DFT results

sulphotsumoite (Bi$_{3}$Te$_{2}$S), Se$_{Te}$ (6-fold site), 25% Se-doped by HSE06+D3(BJ) → calculated E$_{LUMO}$ − E$_{HOMO}$ 0.141 eV
tetragonal strontium hafnate in I4/mcm, Ru$_{Hf}$, substituted fraction x = 1/6 by B1WC → calculated E$_{LUMO}$ − E$_{HOMO}$ 0.000 eV, M$_{tot}$ per cell 2 μ_B, largest atomic spin magnetic moment 1.481 μ_B
wurtzite-derived magnesium germanium nitride, Ge-site vanadium, substituted fraction x = 1/8 by PBEsol → calculated E$_{LUMO}$ − E$_{HOMO}$ 0.267 eV
brownmillerite dicalcium aluminate, Ta$_{Al}$ (4-fold site), substituted fraction x = 1/8 by HSE06 → calculated E$_{LUMO}$ − E$_{HOMO}$ 2.627 eV
Au1 La1 Sb1 in P6$_{3}$/mmc, As$_{Sb}$, substituted fraction x = 1/12 by HSE06 → calculated E$_{LUMO}$ − E$_{HOMO}$ 0.000 eV
In2Al5GeSb6 in P1, close pair by HSE06 → calculated E$_{LUMO}$ − E$_{HOMO}$ 0.000 eV, largest atomic spin magnetic moment 0.000 μ_B
Al2 In3 Sb5 in R3m, Si$_{Al}$ (site 2 of 2), substituted fraction x = 1/8 by LDA → calculated E$_{LUMO}$ − E$_{HOMO}$ 0.000 eV
As3 In4 N1 in P2$_{1}$ by LDA → calculated E$_{LUMO}$ − E$_{HOMO}$ 0.000 eV